the reaction Mo(CH3C(O)CC(CH3)O)(acac)* → Mo(acac)* + CH3C(O)CC(CH3)O* on Mo(110) precovered with 11.4 O per nm² (1.75 nm² cell, acac: acetylacetonate) was studied in rev-vdW-DF2 (remark: the layer has a lower arrangement that the search missed; the layer rearranges into a higher form than its reference, and a lower one may exist; the barrier may be too low, as DFT didn't follow the whole path), where its TS Mo···O distance (bond cleavage) equals 2.71 Å, its magnitude of the imaginary vibrational wavenumber at the saddle point, slab kept rigid equals 40 cm⁻¹, its net charge on the adsorbate at the saddle point (Bader partitioning) equals -0.33 e and its ZPE difference between transition state and initial state equals -0.04 eV.